First-principles data

Within DFT (PBEsol), ordered Rb<sub>0.5</sub>K<sub>1.5</sub>NaSb (P3m1) is found to have a bulk modulus of 15 GPa.
RbAuF6 (R-3m) was studied in PET-MAD-S 1.6 (machine-learned potential), where its bulk modulus equals 18 GPa.